Calculated properties

| Formula | Space group | System | Method | Remark | Result |
|---|---|---|---|---|---|
| LaCuCoP$_2$ (100) | I$\bar{4}$m2 | slab thickness = 5.9 Å | r²SCAN | - | magnetization M 0.14 Bohr magnetons per atom |
| Ni3Cu | C2/m | (010) surface, 6.2 Å film | r²SCAN | - | γ$_{surf}$ 2.36 J m⁻² |
| Sc$_3$GaO$_6$ | R$\bar{3}$ | substitutional Zn impurity at the Ga site (site 1 of 2), site fraction 1/4 | HSE06 | - | theoretical largest E$_g$ near the Fermi energy 5.099 eV; theoretical E$_{LUMO}$ − E$_{HOMO}$ 0.547 eV; net spin magnetisation per cell 1 Bohr magnetons; maximum local spin moment 0.139 Bohr magnetons |
| RbScHgBr6 | P312 | (11-20) surface, 3.5 Å film | PBEsol | - | ionisation energy 6.64 eV |
| MnAl$_5$ | P$\bar{6}$2m | - | PBEsol | - | theoretical bandgap energy 0.00 eV |
| LaOsGe$_3$ | I4mm | - | rMS-RPBEl | - | mean density of states in a window of roughly ±0.2 eV centred on E$_F$ 0.373 states/eV per atom |
| ScAlN$_2$ | P3m1 | substitutional In impurity at the Al site (site 1 of 2), site fraction 1/8 | PBEsol | - | substitution energy E$_{sub}$ 2.81 eV |
| NaRuO$_3$ | C2/m | - | r²SCAN | - | V/N 11.8 A^3/atom |
| Zn3SSeTe | Imm2 | - | HSE06@PBE | - | theoretical smallest direct gap 1.986 eV |
| fluorite-type PtAl$_2$ | Fm$\bar{3}$m | substitutional In impurity at the Pt site, site fraction 1/16 | PBEsol | - | mean density of states in a window of roughly ±0.4 eV centred on E$_F$ 0.367 states/eV per atom |
| Li$_2$ThTl$_2$S$_4$ | C2/m | substitutional Sb impurity at the S site (next to 1 Li), site fraction 1/16 | DD-PBE0 | doubtful: the run may have ended in a false, metastable or unconverged electronic or spin state | theoretical largest E$_g$ near the Fermi energy 1.249 eV; theoretical E$_{LUMO}$ − E$_{HOMO}$ 0.000 eV; net spin magnetisation per cell 0.500 Bohr magnetons; maximum local spin moment 0.198 Bohr magnetons |
| Fe$_2$Co$_3$Pd$_3$ | P$\bar{4}$m2 | - | r²SCAN | - | mean density of states in a window of roughly ±0.4 eV centred on E$_F$ 0.624 states/eV per atom; electron spin polarization in an energy window around E$_F$ -59.63 %; maximum local spin moment 3.355 Bohr magnetons |
| CaI$_2$ | R$\bar{3}$m | 2D form, 2L | rVV10 | - | ionisation energy 6.68 eV |
| Al$_5$Si | P31m | - | HSEsol | - | mean density of states in a window of roughly ±0.4 eV centred on E$_F$ 0.377 states/eV per atom |
| PtCu | Pmc2$_1$ | substitutional Pd impurity at the Pt site (next to 9 Cu and 3 Pt), site fraction 1/12 | r²SCAN | - | mean density of states in a window of roughly ±0.4 eV centred on E$_F$ 0.658 states/eV per atom |
| CaSeO$_4$ | Cmce | substitutional S impurity at the O site (site 1 of 3), site fraction 1/16 | HSE06 | - | theoretical largest E$_g$ near the Fermi energy 4.415 eV; theoretical E$_{LUMO}$ − E$_{HOMO}$ 4.415 eV |
| BaHfS$_3$ (10$\bar{1}$0) | R$\bar{3}$c | slab thickness = 4.1 Å | r²SCAN | - | γ$_{surf}$ 0.44 J m⁻² |
| Cu2SnS3 | Cmc21 | (100) surface, 17.0 Å film | HSE06 | - | theoretical smallest direct gap 1.078 eV |
| ZrTa$_2$Al$_4$ | I4/mmm | - | PBEsol | - | mean density of states in a window of roughly ±0.2 eV centred on E$_F$ 0.321 states/eV per atom; G$_{VRH}$ 95.93 GPa; Young's modulus E in the Hill approximation 235.2 GPa; c$_{11}$ 244.1 GPa; c$_{12}$ 107.9 GPa; c$_{13}$ 76.95 GPa |
| Hf2Ir | Fd-3m | - | r2SCAN+SOC | - | mean density of states in a window of roughly ±0.4 eV centred on E$_F$ 0.763 states/eV per atom |
| Sr$_3$Ca$_5$ | R$\bar{3}$m | neutral Ca vacancy defect (site 1 of 3), 32 atoms per supercell | r²SCAN | - | mean outward displacement of first-shell atoms from the defect site -0.003 angstrom; largest displacement of a host atom 0.034 angstrom |
| W$_2$Mo$_2$GeSi$_7$ | P4mm | neutral antisite Ge on the Mo sublattice (next to 10 Si), 48 atoms per supercell | optPBE-vdW | - | mean density of states in a window of roughly ±0.4 eV centred on E$_F$ 0.213 states/eV per atom |
| La3Pd3Ge | Imm2 | (010) surface, 4.3 Å film | r2SCAN+SOC | - | mean density of states in a window of roughly ±0.2 eV centred on E$_F$ 0.795 states/eV per atom |
| ScTiRu6B | F-43m | - | SOGGA | - | V/N 13.4 A^3/atom |
| purple plague (AuAl$_2$) | Fm$\bar{3}$m | - | HSE06 | - | mean density of states in a window of roughly ±0.4 eV centred on E$_F$ 0.253 states/eV per atom |
| RbIrTe$_2$ (11$\bar{2}$0) | R$\bar{3}$m | slab thickness = 10.3 Å | LDA | doubtful: the gap is so narrow that the bands may be crossed or inverted | theoretical bandgap energy 0.06 eV |
| MoIr$_3$O$_8$ | R$\bar{3}$ | - | SCAN | - | mean density of states in a window of roughly ±0.4 eV centred on E$_F$ 0.348 states/eV per atom |
| CsHSe (11$\bar{2}$0) | R3m | slab thickness = 8.4 Å | sX-LDA | - | ionisation energy 4.89 eV |
| RuCd$_2$C$_6$N$_6$ | P$\bar{3}$1m | substitutional Se impurity at the N site, site fraction 1/18 | PBEsol | - | theoretical largest E$_g$ near the Fermi energy 1.993 eV; theoretical E$_{LUMO}$ − E$_{HOMO}$ 0.377 eV |
| MgCd$_3$Se$_2$Te$_2$ | Cmm2 | substitutional Bi impurity at the Te site, site fraction 1/8 | DD-r2SCANH | - | theoretical E$_{LUMO}$ − E$_{HOMO}$ 1.034 eV; net spin magnetisation per cell 1 Bohr magnetons; maximum local spin moment 0.299 Bohr magnetons |
| Ta$_2$WGe$_3$Si$_3$ | C2 | - | r2SCAN+rVV10 | - | mean density of states in a window of roughly ±0.4 eV centred on E$_F$ 0.273 states/eV per atom |
| BaRuZnP | P4/nmm | - | PET-OMAD-S (machine-learned potential) | - | c$_{44}$ 6.12 GPa; isotropic Poisson ratio (VRH) 0.321 |